{"compound": "MnZn5In11AlSn6Sb24", "space_group": "P1", "method": "r²SCAN+rVV10", "lead of parallel spins over the best other order [meV per magnetic atom]": -3}